Simulation summary

crystal  symmetry  functional  result
Sr2Rh2P  C2/c  r2SCAN meta-GGA  average Sr Bader charge 1.29 e; average Rh Bader charge -0.98 e; average P Bader charge -0.61 e
Pt2PdGa  No. 69  r2SCAN meta-GGA  average Pt Bader charge -0.42 e; average Pd Bader charge -0.08 e; average Ga Bader charge 0.92 e
NiPt3Ge  No. 62  r2SCAN meta-GGA  average Ni Bader charge 0.42 e; average Pt Bader charge -0.41 e; average Ge Bader charge 0.82 e
Ti5Rh3  No. 229  r2SCAN meta-GGA  average Ti Bader charge 1.08 e; average Rh Bader charge -1.79 e
L21 Fe2TaAl  -  r2SCAN meta-GGA  average Fe Bader charge -1.43 e; average Ta Bader charge 0.99 e; average Al Bader charge 1.87 e
LaCr2CmO6  No. 26  r2SCAN+U  average La Bader charge 2.14 e; average Cr Bader charge 1.85 e; Bader partial charge averaged over Cm sites 2.12 e; average O Bader charge -1.33 e
CrTiTe4  C2/m  r2SCAN+rVV10  average Cr Bader charge 0.96 e; average Ti Bader charge 1.49 e; average Te Bader charge -0.61 e
MnRhPdZn  F-43m  r2SCAN meta-GGA  average Mn Bader charge 0.88 e; average Rh Bader charge -0.68 e; average Pd Bader charge -0.61 e; average Zn Bader charge 0.41 e
AcCu2GeSi  No. 107  r2SCAN meta-GGA  average Ac Bader charge 1.68 e; average Cu Bader charge -0.23 e; average Ge Bader charge -0.71 e; average Si Bader charge -0.50 e
NaPaCl5  No. 15  r2SCAN+rVV10  average Na Bader charge 0.90 e; average Pa Bader charge 2.50 e; average Cl Bader charge -0.68 e
Ba2RhPaO6  No. 225  r2SCAN meta-GGA  average Ba Bader charge 1.59 e; average Rh Bader charge 1.40 e; average Pa Bader charge 2.81 e; average O Bader charge -1.23 e
LaZnGeBr  No. 166  r2SCAN+rVV10  average La Bader charge 1.66 e; average Zn Bader charge 0.22 e; average Ge Bader charge -1.15 e; average Br Bader charge -0.73 e
FeRhAl2  P4/mmm  r2SCAN meta-GGA  average Fe Bader charge -1.19 e; average Rh Bader charge -2.47 e; average Al Bader charge 1.83 e
C10H18BaN2O18  No. 12  r2SCAN+rVV10  average Ba Bader charge 1.74 e; average C Bader charge 1.46 e; average O Bader charge -1.25 e; average N Bader charge -1.17 e; average H Bader charge 0.48 e
TlZn(SO4)Cl  No. 14  r2SCAN meta-GGA  average Tl Bader charge 0.85 e; average Zn Bader charge 1.36 e; average S Bader charge 4.08 e; average Cl Bader charge -0.65 e; average O Bader charge -1.41 e
Rb2PbBr3Cl  No. 71  r2SCAN+rVV10  average Rb Bader charge 0.88 e; average Pb Bader charge 1.21 e; average Br Bader charge -0.74 e; average Cl Bader charge -0.75 e
Mg3Al4  R-3m  r2SCAN meta-GGA  average Mg Bader charge 1.49 e; average Al Bader charge -1.12 e
Sc3Hf  No. 25  r2SCAN meta-GGA  average Sc Bader charge 0.85 e; average Hf Bader charge -2.42 e
Mo3AuN  No. 221  r2SCAN meta-GGA  average Mo Bader charge 0.92 e; average Au Bader charge -1.13 e; average N Bader charge -1.64 e
BaZrWN4  No. 11  r2SCAN meta-GGA  average Ba Bader charge 1.52 e; average Zr Bader charge 2.37 e; average W Bader charge 2.33 e; average N Bader charge -1.56 e
Mn2NbSe6  No. 12  r2SCAN+rVV10  average Mn Bader charge 1.15 e; average Nb Bader charge 1.72 e; average Se Bader charge -0.67 e
KTaI3Cl3  No. 160  r2SCAN+rVV10  average K Bader charge 0.90 e; average Ta Bader charge 2.30 e; average I Bader charge -0.46 e; average Cl Bader charge -0.60 e
La5MgAl3  P63/mcm  r2SCAN meta-GGA  average La Bader charge 0.88 e; average Mg Bader charge 0.44 e; average Al Bader charge -1.60 e
Ca2Mg6Ge3  No. 189  r2SCAN meta-GGA  average Ca Bader charge 1.40 e; average Mg Bader charge 1.28 e; average Ge Bader charge -3.02 e
SrCa6La  No. 12  r2SCAN meta-GGA  average Sr Bader charge 0.81 e; average Ca Bader charge 0.34 e; average La Bader charge -2.88 e
MgMn3Te4  No. 115  r2SCAN+rVV10  average Mg Bader charge 1.60 e; average Mn Bader charge 0.97 e; average Te Bader charge -1.13 e
Mg2Pd5Bi  No. 55  r2SCAN meta-GGA  average Mg Bader charge 1.61 e; average Pd Bader charge -0.69 e; average Bi Bader charge 0.22 e
L10 CoPt  P4/mmm  r2SCAN meta-GGA  average Co Bader charge 0.58 e; average Pt Bader charge -0.58 e
SrB12H12  No. 159  r2SCAN meta-GGA  average Sr Bader charge 1.65 e; average B Bader charge 0.50 e; average H Bader charge -0.64 e
K2Cr3O10  No. 14  r2SCAN meta-GGA  average K Bader charge 0.91 e; average Cr Bader charge 2.18 e; average O Bader charge -0.83 e
Li5AlSi2O8  No. 5  r2SCAN meta-GGA  average Li Bader charge 0.90 e; average Al Bader charge 2.57 e; average Si Bader charge 3.31 e; average O Bader charge -1.71 e
BaCe4S8  No. 12  r2SCAN+rVV10  average Ba Bader charge 1.56 e; average Ce Bader charge 1.96 e; average S Bader charge -1.17 e